1. LiScW2O8 (lithium scandium double tungstate) [C2/c]: r2SCAN electron density of states mass 4.2 m_e, effective density of conduction states at 300 K 2.1e+20 per cm³, distance to the next conduction band 0.18 eV, hole mass 4.4 m_e, hole density of states mass 8.3 m_e, effective density of valence states at 300 K 6e+20 per cm³